Calculations on trigonal LuYO3 (P3m1, No. 156) with PBE yield an energy of formation of -3.47 eV/atom.
With PBE, we obtain for rhombohedral ZnGeN2 (R-3m, No. 166) an energy of formation of 0.24 eV/atom.
With BLYP, we obtain for cubic Cd2ZnGe (F-43m, No. 216) an energy of formation of 0.24 eV/atom.
Calculations on trigonal InGaAlN3 (P3m1, No. 156) with PET-MAD-S 1.6+D3(BJ) (machine-learned potential) yield an energy of formation of -0.76 eV/atom.